{"compound": "CaB₂S₄", "space_group": "Cccm, orthorhombic", "system": "Sc(Ca) center, 1 out of 6", "method": "DFT-r2SCAN", "M_tot per cell [μ_B]": 0.999, "maximum site-projected spin moment [μ_B]": 0.642}
{"compound": "MoCr₃Rh₄(100) surface", "space_group": "I4/mmm, tetragonal", "system": "thickness t = 7.5 Å", "method": "DFT-r2SCAN", "remark": "not the ground state; doubtful: the run may have ended in a false, metastable or unconverged electronic or spin state", "net magnetic moment μ [μB/atom]": 1.05}
{"compound": "Pt₅Pd₂Zn", "space_group": "I4/mmm, tetragonal", "system": "Al(Pt) center (next to 8 Pt and 4 Zn), 1 out of 25", "method": "r2SCAN+SOC", "DOS near E_F (about ±0.4 eV) [states/eV per atom]": 0.868}
{"compound": "Ga4N2PAs", "space_group": "Cm", "system": "(010) surface, 7.1 Å film", "method": "DFT-HSE06", "electron affinity [eV]": 3.97}